Formula & Symmetry & System & Theory & Calculated E$_{gap}$ [eV] \\
\hline
Ga2TeS & Cm & - & LDA (VWN) & 0.58 \\
Ti4IrAu & P4/mmm & (101) surface, 11.6 Å film & r2SCAN+SOC & 0.00 \\